Computed values

BaSn4Sb2 [R-3m, #166], neutral vacancy on the Sn sublattice (10-fold site), 28-atom supercell by HSE03+SOC (remark: doubtful) -> density of states N(E) averaged over approximately EF ± 0.4 eV 0.409 states/eV per atom
Zr2N2Te [P63/mmc, #194] by HSE06 -> density of states N(E) averaged over approximately EF ± 0.4 eV 0.061 states/eV per atom
CaPt3PdB [P6/mmm, #191] by HSE06 -> density of states N(E) averaged over approximately EF ± 0.4 eV 0.345 states/eV per atom, polycrystalline shear modulus in the Voigt-Reuss-Hill approximation 60.36 GPa, VRH-averaged elastic modulus E 160.7 GPa, C11 251.5 GPa, C12 114.5 GPa, C13 103.6 GPa
Y2Ga3Al3 [R-3m, #166], neutral Y-on-Ga antisite, 32-atom supercell by PBEsol -> density of states N(E) averaged over approximately EF ± 0.4 eV 0.383 states/eV per atom
MoTaS4 [P-6m2] by LDA -> density of states N(E) averaged over approximately EF ± 0.4 eV 0.349 states/eV per atom
Ta2CoAl3 [P63/mmc, #194] by r2SCAN -> density of states N(E) averaged over approximately EF ± 0.4 eV 0.656 states/eV per atom, polycrystalline shear modulus in the Voigt-Reuss-Hill approximation 126.8 GPa, VRH-averaged elastic modulus E 310.2 GPa, C11 343.7 GPa, C12 94.20 GPa, C13 112.8 GPa
rock-salt ScS [Fm-3m], W substituting for Sc, 1 in 16 by HSE06 -> density of states N(E) averaged over approximately EF ± 0.4 eV 0.382 states/eV per atom
Ge5Si7C4 [P1, #1], neutral vacancy on the Ge sublattice (site 4 of 5), 32-atom supercell by HSE06 -> density of states N(E) averaged over approximately EF ± 0.4 eV 0.117 states/eV per atom
Mn2GeS4 [I41/amd, #141], substitutional Br on the S site, sublattice concentration 1/16 by BLYP -> density of states N(E) averaged over approximately EF ± 0.4 eV 0.668 states/eV per atom, spin polarisation of the electronic states near the Fermi level -20.18 %, total magnetization of the cell 27.15 Bohr magnetons, largest on-site spin moment 3.457 Bohr magnetons
Y8PSe4S3 [R-3m, #166], neutral vacancy on the S sublattice, 32-atom supercell by BEEF-vdW -> density of states N(E) averaged over approximately EF ± 0.4 eV 0.439 states/eV per atom
TiMoC [R3m], B substituting for C (site 2 of 2), 1 in 8 by r2SCAN+SOC -> density of states N(E) averaged over approximately EF ± 0.4 eV 0.709 states/eV per atom
Si8C2Sn3Ge3 [C2, #5] by r2SCAN -> density of states N(E) averaged over approximately EF ± 0.4 eV 0.092 states/eV per atom, mixing energy relative to Si4CGe3 and Si4CSn3 in the Pmm2 structure 24.61 meV atom⁻¹
Mg2Ge [P31m, #157], neutral vacancy on the Ge sublattice (site 2 of 2), 27-atom supercell by rev-vdW-DF2 -> density of states N(E) averaged over approximately EF ± 0.4 eV 0.283 states/eV per atom
NbIn [I4/mmm], neutral N interstitial, 24-atom cell by PBEsol -> density of states N(E) averaged over approximately EF ± 0.4 eV 0.582 states/eV per atom
Ti3S4Se2 [P3m1, #156], substitutional Te on the Se site (site 2 of 2), sublattice concentration 1/8 by HSE06+D3(BJ) -> density of states N(E) averaged over approximately EF ± 0.4 eV 0.139 states/eV per atom
ZrNiGe2 [P4/nmm, #129] by SG4 -> density of states N(E) averaged over approximately EF ± 0.4 eV 0.653 states/eV per atom
Au5Ag7 [Pmm2, #25], neutral vacancy on the Ag sublattice (site 4 of 5), 36-atom supercell by PBEsol -> density of states N(E) averaged over approximately EF ± 0.4 eV 0.281 states/eV per atom
RhPdCuIn [F-43m, #216], neutral vacancy on the Pd sublattice, 32-atom supercell by HSE06 -> density of states N(E) averaged over approximately EF ± 0.4 eV 0.207 states/eV per atom
MgRh2PtB [P4/mmm] by LDA -> density of states N(E) averaged over approximately EF ± 0.4 eV 0.671 states/eV per atom
β-Nb2C, substitutional Mn on the Nb site, sublattice concentration 1/18 by PBEsol -> density of states N(E) averaged over approximately EF ± 0.4 eV 0.489 states/eV per atom, spin polarisation of the electronic states near the Fermi level 1.18 %, total magnetization of the cell 0.791 Bohr magnetons, largest on-site spin moment 1.059 Bohr magnetons
MnFeCo2Ni4 [P4mm] by optPBE-vdW -> density of states N(E) averaged over approximately EF ± 0.4 eV 1.118 states/eV per atom, spin polarisation of the electronic states near the Fermi level -0.88 %, largest on-site spin moment 2.855 Bohr magnetons
CoNiCu2 [P2/m, #10], substitutional Zn on the Cu site (next to 2 Co, 6 Cu and 4 Ni), 12.5% Zn substitution by PBEsol -> density of states N(E) averaged over approximately EF ± 0.4 eV 0.973 states/eV per atom, spin polarisation of the electronic states near the Fermi level -53.30 %, total magnetization of the cell 7.217 Bohr magnetons, largest on-site spin moment 1.551 Bohr magnetons
Pd5Ag [C2/m, #12] by HISS -> density of states N(E) averaged over approximately EF ± 0.4 eV 0.737 states/eV per atom
TiCo2NiSi2 [Pmn21, #31] by LDA -> density of states N(E) averaged over approximately EF ± 0.4 eV 0.781 states/eV per atom